1. W on Ga's site with added H near the interface of amorphous SiO2 on β-Ga2O3(-201), 2.6 Å on the β-Ga<sub>2</sub>O<sub>3</sub> side of interface 1: TASK (remark: one site in one model; shallow levels aren't counted; includes a wider rearrangement of the stack; its depth differs with its charge) stable charge with the Fermi level at the VBM of β-Ga<sub>2</sub>O<sub>3</sub> 4 e, equilibrium charge state for E<sub>F</sub> at E<sub>C</sub> of β-Ga<sub>2</sub>O<sub>3</sub> 0.00 e